First-principles data

With transition-state theory on rev-vdW-DF2//r2SCAN+rVV10 (no better than guessing on published processes), we obtain for the initial uptake of bis(cyclopentadienyl)dimethylhafnium after the inhibitor (dimethylamino)trimethylsilane (100 Pa; a layer with a one-molecule gap in each cell wherever it stays) on clean Cu(111) vs. amorphous SiO2 with 4.1 OH/nm² (precursor at 10 Pa) (remark: this method missed its lab check on sticking probabilities; first steps on ideal surfaces, not a film's selectivity; one patch of a glass that a learned potential made; the limits are for a further step that takes 1 s or no time; the slab has a lower form; this approach missed its lab check on selectivity; uptake on Cu(111) may be too high; uptake on SiO2 is rough) a lower limit of log10 of the uptake-rate ratio Cu(111)/SiO2 at 150 °C of -1.4, a lower limit of log10 of the uptake-rate ratio Cu(111)/SiO2 at 250 °C of -1.3, a log10(uptake rate on Cu(111) / uptake rate on SiO2) at 150 °C, upper limit of 4.2 and a log10(uptake rate on Cu(111) / uptake rate on SiO2) at 250 °C, upper limit of 3.5.